Calculated properties

Q: What does DFT (PBE) give for ordered TiGa0.5Al0.5 in Cmmm?
A: The compression modulus is 116 GPa.

Q: What does GFN1-xTB (tight binding) give for CGeSi14 in P-42m?
A: The compression modulus is 94 GPa.

Q: What does SevenNet-l3i5 (machine-learned potential) give for CoPtNi2 in Pmmm?
A: The compression modulus is 229 GPa.

Q: What does DFT (PBEsol) give for CoAl in Pm-3m (on the lattice of IrAl)?
A: The compression modulus is 83 GPa.
Measurements on unstrained CoAl (CsCl type, Pm-3m) find a bulk modulus of 162 GPa.